Computed values

HgP2 (space group P43212), (001) surface, 14.7 Å film
functional: PET-MAD-S 1.6 (machine-learned potential)
E_surf: 0.41 J m⁻²

Mg8Bi (space group I4/mmm), (100) surface, 4.9 Å film
functional: PBEsol
E_surf: 0.79 J m⁻²